First-principles data

MoRuAg [I4mm] was studied in PET-OMAD-S (machine-learned potential), where its G_Hill equals 54.67 GPa, its Young's modulus (Voigt–Reuss–Hill average) equals 147.0 GPa, its elastic tensor component C11 equals 220.7 GPa, its elastic tensor component C12 equals 84.54 GPa, its elastic tensor component C13 equals 157.8 GPa and its elastic tensor component C33 equals 226.6 GPa.

GeSnS4 [I-4] was studied in HSE06, where its conduction-band effective mass equals 0.42 m_e.

Within PBEsol, CdZn4S2Te3 [R3m] (under biaxial strain of -1.6% in the (10-10) plane) is found to have an atomic volume of 25.0 Å^3/atom.

Within PBEsol, Cu2InMnSe4 [I-42m] is found to have an average DOS within approximately ±0.2 eV of the Fermi level of 0.308 states/eV per atom, a spin polarisation near the Fermi level of 99.19 %, a G_Hill of 15.40 GPa, a Young's modulus (Voigt–Reuss–Hill average) of 42.85 GPa, an elastic tensor component C11 of 76.52 GPa and an elastic tensor component C12 of 62.79 GPa.

Within HISS+SOC, BeZnIBr3 [P1] (remark: doubtful: it includes the strain energy of another functional's geometry) is found to have an E_mix (ref. BeZnI4 and BeZnBr4, both I222) of 1.288 meV per atom.

Within r²SCAN, KAu2 [Imma] (remark: without LO-TO splitting) is found to have an ω_max(Γ) of 143 cm⁻¹.

CoNi3V2Si6 [Fmm2] was studied in PBEsol, where its average DOS within approximately ±0.4 eV of the Fermi level equals 0.554 states/eV per atom, its G_Hill equals 79.06 GPa, its Young's modulus (Voigt–Reuss–Hill average) equals 206.8 GPa, its highest Gamma-point phonon wavenumber of the calculated cell equals 400.0 cm⁻¹, its E_mix (ref. Co2VSi3 and Ni2VSi3, both P-4m2) equals -19.10 meV per atom and its Poisson's ratio (Hill) equals 0.308.

Li2SrTiO4 [I-42m] was studied in rigid-ion Morse (force field), where its bulk modulus B equals 82 GPa.

Within HSE06, YScIn6 [P4/mmm] is found to have an atomic volume of 24.1 Å^3/atom.

D022 Pd3In (at a pressure of 2.5 GPa) was studied in HSE06, where its average DOS within approximately ±0.2 eV of the Fermi level equals 0.271 states/eV per atom and its average band velocity magnitude at EF equals 9.410 10⁵ m/s.

PdSiTe [F-43m] was studied in SevenNet-l3i5 (machine-learned potential), where its ΔHf equals -0.02 eV/atom.

Within WC, NbMoN [P4/nmm] (-1% biaxial strain in the (001) plane) is found to have an average DOS within approximately ±0.2 eV of the Fermi level of 0.288 states/eV per atom.

MgRhCuGa [F-43m] was studied in PBEsol, where its bulk modulus B equals 137 GPa.

Sc2C3N6 [R-3c] was studied in PBEsol, where its ΔHf equals -0.78 eV/atom.

Within PBEsol, Ta5Pd [P4/mmm] is found to have an atomic volume of 17.2 Å^3/atom.

NaMoIn2F6 [Fm-3m] was studied in HISS, where its conduction-band effective mass equals 0.45 m_e.

ZnPbSSe [P-6m2] was studied in LDA, where its lowest zone-centre optic mode frequency (negative when imaginary) equals -44.66 cm⁻¹.

2H-YCuO2 [P63/mmc] (under biaxial strain of +0.5% in the (0001) plane) was studied in r²SCAN, where its out-of-plane strain normal to (0001) equals -0.324 %.

Within HSE06, Ba2NbO4 [I4/mmm] is found to have an elastic tensor component C33 of 190.4 GPa, an elastic tensor component C44 of 39.95 GPa, a Poisson's ratio (Hill) of 0.301, a longitudinal wave speed cL in a polycrystal of 5.276 km s⁻¹, an aggregate shear-wave velocity VS of 2.814 km s⁻¹ and a Debye temperature derived from elastic moduli of 371.6 K.

Within LDA, CsHSe [I4mm] is found to have an atomic volume of 32.5 Å^3/atom.

Within HSE12, NaAlSnTeSe3 [P1] (at a pressure of 6 GPa) is found to have a theoretical lowest direct bandgap of 2.873 eV.

Within r²SCAN, Ni3Zn [Pm-3m] (using the Ni3Al cell parameters) is found to have a ⟨dNN⟩ of 2.493 Å and an average nearest-neighbor distance at the 12-coordinate Zn site of 2.493 Å.

Within HSE06, InGaAlSb3 [Cc] is found to have an atomic volume of 31.0 Å^3/atom.

Pb3S2Se [P4/mmm] was studied in r2SCAN-L (remark: doubtful: it includes the strain energy of another functional's geometry), where its ΔHf equals -0.69 eV/atom.